Simulation summary

PBE predicts that ordered Hf0.25Zr0.75S2 in #123 (at p = 5 GPa) has an average DOS within approximately ±0.4 eV of the Fermi level of 0.233 states/eV per atom.